First-principles data

formula	symmetry	system	functional	remark	result
VS (vanadium monosulfide)	#187	-	DFT (r2SCAN)	-	elastic stiffness c13 88.89 GPa; elastic stiffness c33 439.6 GPa; elastic stiffness c44 133.1 GPa; Hill-averaged Poisson ratio 0.207; polycrystalline longitudinal sound velocity 8.166 km/s; transverse acoustic velocity vT in polycrystalline form 4.964 km/s
Rh3Sc2Ca	#123	fixed CaSc2Pt3 cell	HSE12s	-	computed electronic band gap 0.00 eV
BeHg2Zn2Se5	I-4m2	-	hybrid DFT (HSE06)	without LO-TO splitting	top zone-centre optical mode 479 1/cm
LuS2	#12	-	DFT (PBEsol)	without LO-TO splitting	top zone-centre optical mode 509 1/cm